Computed values

BaPdH3 [P63/mmc]; r2SCAN; mass density: 5.68 g/cc; E_hull (compound itself excluded from the hull): 124 meV/atom; cohesive energy of the solid: 3.06 eV atom⁻¹; electronic DOS g(E_F): 0.37 per eV per atom
K2RuO4 (potassium ruthenate) [Pnma]; r2SCAN; mass density: 3.22 g/cc; E_hull (compound itself excluded from the hull): 33 meV/atom; cohesive energy of the solid: 4.23 eV atom⁻¹
SrBe2N2 [I4/mcm]; r2SCAN+rVV10; mass density: 3.78 g/cc; E_hull (compound itself excluded from the hull): -121 meV/atom; cohesive energy of the solid: 5.13 eV atom⁻¹
ZrMoO5 [C2/c]; r2SCAN; mass density: 3.84 g/cc; E_hull (compound itself excluded from the hull): 88 meV/atom; cohesive energy of the solid: 6.33 eV atom⁻¹